PBEsol run on Rb2SrCdAs2 in P-4m2, neutral Cd-on-Sr antisite, 24-atom cell, from the pure elements finished: formation enthalpy = 1.45 eV
r²SCAN run on Fe₂HfSi₂(0 1 0) surface in Pbcm, no. 57, 6.9 Å thick film (remark: doubtful) finished: DOS near EF (about ±0.2 eV) = 0.484 states/eV per atom, spin polarization near EF = 23.48 %, maximum site-projected spin moment = 2.127 μ_B
r²SCAN run on AgCr₃O₈ in P-1, no. 2, molybdenum-for-chromium substitution (6-fold site), 1-in-9 replacement finished: total magnetic moment per cell = 9 μ_B, maximum site-projected spin moment = 2.433 μ_B
MACE-MPA-0 (machine-learned potential) run on Mg3Hg2Se5 in I-4m2, P substituting for Se (next to 4 Hg), 1 in 25 finished: substitution energy E_sub = 0.82 eV
r2SCAN+D3(BJ)-ATM run on Ba₃In₂O₄S₂ in I4/mmm, no. 139 finished: calculated energy band gap = 0.72 eV
PBEsol run on CuLaZr(0 0 1) surface in Cmcm, no. 63, 12.3 Å thick film finished: work function = 3.52 eV
r²SCAN run on NbRb₃Se₃Te in R3m, no. 160, neutral tellurium on the selenium site, 32-atom host supercell, chemical potentials taken from the elemental phases finished: formation enthalpy = 0.68 eV
r²SCAN run on MnFe2PdNi2 in P4mm finished: DOS near EF (about ±0.2 eV) = 0.589 states/eV per atom, spin polarization near EF = -55.44 %, maximum site-projected spin moment = 3.746 μ_B
r2SCAN+D3(BJ) run on NiSe₆V₂ in C2/m, no. 12, isolated sheet, 1 monolayer finished: work function = 5.30 eV
PBEsol+SOC run on CoFeTaTi(1 1 0) surface in F-43m, no. 216, 4.2 Å thick film finished: DOS near EF (about ±0.2 eV) = 1.054 states/eV per atom, maximum site-projected spin moment = 0.001 μ_B
HSE06 run on Co₆NiTi₅(0 0 1) surface in Immm, no. 71, 11.8 Å thick film finished: calculated energy band gap = 0.00 eV
DD-RSH-CAM run on chalcopyrite AgAlSe2 in I-42d, Rh substituting for Al, 1 in 8 (remark: doubtful) finished: calculated largest Eg near the Fermi energy = 1.185 eV; vs measured: undoped AgAlSe2 (chalcopyrite, I-42d): band gap 2.55 eV